[rVV10] C2I4O2Pt2 in C2/c, at 2 GPa: V/N = 25.4 Å3/atom